| crystal | case | functional | remark | isotropic ⁶⁷Zn hyperfine coupling [MHz] | principal ⁶⁷Zn hyperfine value (smallest in size) [MHz] | principal ⁶⁷Zn hyperfine value (middle in size) [MHz] | principal ⁶⁷Zn hyperfine value (largest in size) [MHz] |
|---|---|---|---|---|---|---|---|
| amorphous InGaZnO4 quenched at 3 K/ps | Zn atom (neighbours O at 1.91, 1.92 and 1.96 Å; nearest metal In at 2.81 Å; 2.18 Å from the defect) at an O vacancy (charge +1; the missing O was bonded to 1 In, 1 Ga and 1 Zn; nearest metals In at 1.8 Å, Ga at 2.2 Å, Zn at 2.2 Å, Zn at 2.8 Å and Ga at 3.0 Å) | HSE06 on r²SCAN geometries | not checked against measurements; a learned potential made the glass; it may ionize in a larger cell; the isotropic part lacks core polarization; this form is never the stable one in HSE06 | 130 | 122 | 123 | 145 |
| amorphous Ga-Zn-O with Ga:Zn = 1:5 | Zn atom (neighbours O at 1.92, 1.96, 1.99 and 2.10 Å; nearest metal Zn at 2.79 Å; 4.49 Å from the defect) at an O vacancy (charge +1; the missing O was bonded to 1 Ga and 3 Zn; nearest metals Ga at 1.5 Å, Zn at 1.9 Å, Zn at 2.2 Å, Zn at 2.3 Å and Zn at 3.4 Å) | r2SCAN meta-GGA | not checked against measurements; a learned potential made the glass; the isotropic part lacks core polarization; this form is never the stable one in HSE06 | 8.1 | 6.8 | 7.2 | 10.3 |